| formula | symmetry | case | functional | remark | formation enthalpy [eV/atom] |
|---|---|---|---|---|---|
| rhombohedral WMoB<sub>4</sub> | R3m, rhombohedral | - | revPBE | doubtful: it includes the strain energy of another functional's geometry | -0.37 |
| monoclinic TiSiN<sub>2</sub>O | Cm, monoclinic | - | MACE-MPA-0 (machine-learned potential) | - | -1.77 |
| Ge3Si7C2 | Cm | - | r2SCAN | - | 0.22 |
| monoclinic ScIn<sub>2</sub>AlN<sub>4</sub> | Cm, monoclinic | - | PET-OMAD-S+D3(BJ) (machine-learned potential) | - | -0.83 |
| 1T-TaSe<sub>2</sub> | - | 2D slab, 1 layer | MACE-MPA-0 (machine-learned potential) | doubtful: it includes the strain energy of another functional's geometry | -0.78 |
| VCrAs2 | Pmc2_1 | - | r2SCAN | - | -0.30 |
| monoclinic TaW<sub>2</sub>ZrSe<sub>5</sub>S<sub>3</sub> | Pm, monoclinic | - | r2SCAN+D3(BJ) | - | -0.94 |
| triclinic In<sub>4</sub>AlAs<sub>3</sub>PSb | P1, triclinic | - | PBEsol | - | -0.21 |